Computed values

According to r2SCAN meta-GGA, the (001) surface of Nb3Al2C (P4132) (7.1 Å film) has a workfunction of 3.91 eV.
According to AM05, Zn6CuRuCaSr (Cm, no. 8) (remark: doubtful: it includes the strain energy of another functional's geometry) has a mixing energy relative to Sr2RuCuZn6 and Ca2RuCuZn6 in the C2/m structure of 0.395 meV/atom.
At the DFT (PBEsol) level, Fe3RhCo2 (P4/mmm) shows a magnetization M of 2.16 Bohr magnetons per atom.
According to HSE06 hybrid DFT, the perovskite CrScO3(0 0 1) surface (7.5-Å-thick slab) (remark: not the ground state) has a magnetization M of 0.60 Bohr magnetons per atom.
According to r2SCAN meta-GGA, the Co2RhNb2(1 0 0) surface (P4/mbm, no. 127) (10.1-Å-thick slab) has an average nearest-neighbor distance ⟨d_NN⟩ of 2.470 Å, a separation of the film's two opposite outermost atomic planes of 8.643 Å and a minimum nearest-neighbour distance of 2.386 Å.
At the vdW-DF3-opt2 level, the wurtzite-derived Mg2SbN3(1 0 0) surface (Cmc2_1, no. 36) (5.1-Å-thick slab) (remark: doubtful: it includes the strain energy of another functional's geometry) shows a specific surface energy of 1.47 J/m2.
At the HSE06 hybrid DFT level, the (001) surface of CeAgSi2 (Cmcm) (4.1 Å film) shows a magnetization M of 0.25 Bohr magnetons per atom.
At the HSE06 hybrid DFT level, a neutral H interstitial in KCuF3 (Pm-3m) (40-atom cell) shows an average DOS within approximately ±0.4 eV of the Fermi level of 0.249 states/eV per atom.
At the DFT (PBEsol) level, the PdPt4Fe5(1 1 0) surface (P4/mmm, no. 123) (5.7-Å-thick slab) shows a workfunction of 5.04 eV.
According to HSE06 hybrid DFT, the La_Y defect (10-fold site) in NiY2Ge6 (Pm, no. 6) (1-in-8 replacement) has a ΔE_sub of 0.07 eV.
According to r2SCAN meta-GGA, I substituting for Cl (site 2 of 3) in K2MnHgCl6 (P-1) (1 in 18) (remark: not the ground state) has an a-axis lattice constant of 7.148 Å, a lattice parameter b of 7.365 Å, a lattice constant c of 7.064 Å, an average bond length at the dopant site (2 nearest neighbors) of 2.848 Å and a lattice volume change on a per-atom basis of 3.736 %.
At the r²SCAN+D3(BJ)-ATM level, ZnPd2Si2 (C2/m, no. 12) shows a cell volume per atom of 15.8 Å³/atom.
According to r2SCAN meta-GGA, the PbFCl-type YOCl(1 0 0) surface (3.9-Å-thick slab) has an E_vac − E_VBM of 7.50 eV.
According to r²SCAN+SOC, the W_Nb defect in IrNbSr (P4/nmm, no. 129) (1-in-8 replacement) has an average DOS within approximately ±0.4 eV of the Fermi level of 0.741 states/eV per atom.
According to SCAN, Y3IrCuNiAl3 (P-6) has an average DOS within approximately ±0.4 eV of the Fermi level of 0.746 states/eV per atom.
At the PET-MAD-S 1.6+D3(BJ) (machine-learned potential) level, Zn2AgCu3Si2S8 (C2, no. 5) shows a cell volume per atom of 18.3 Å³/atom.